| crystal | symmetry | measured | method | remark | E_form [eV per atom] |
|---|---|---|---|---|---|
| Lu5Si3 | P63/mcm | - | MACE-MPA-0 (a learned potential that was trained on PBE), at its own relaxed structure and not DFT's | - | -0.71 |
| Ga2Sn2S5 | Pna21 | - | r2SCANh | - | -0.70 |
| HoNiSb | F-43m | - | PBE+D3 | - | -0.94 |
| ZrSnS3 | Pnma | - | revPBE+D3 | - | -1.19 |
| HgO4S | Pmn2_1 | formation enthalpy = -704.2 kJ/mol, or -1.216 eV/atom (orthorhombic, 298 K) | MACE-MPA-0 (a learned potential that was trained on PBE), at its own relaxed structure and not DFT's | - | -0.95 |
| Ge2Hf3 | P4/mbm | - | PET-OMat (a learned potential that was trained on PBE), at its own relaxed structure and not DFT's | - | -0.69 |
| beta-tungsten oxide (O29W10) | - | formation enthalpy = -16200 kJ/mol for W20O58 (monoclinic) | rVV10 | - | -2.32 |
| Cs2CdGe3Se8 | P212121 | - | BEEF-vdW | - | -0.67 |
| HoAu3 | Pmmn | - | r2SCAN+D4 | - | -0.79 |
| Ba2O15P5Rb | Pc | - | HSEsol | - | -2.66 |
| RhSn2 | I4/mcm | - | revPBE | - | -0.36 |
| B5CdK3O10 | P2_1/c | - | HSEsol | it relaxed far from the starting structure | -2.37 |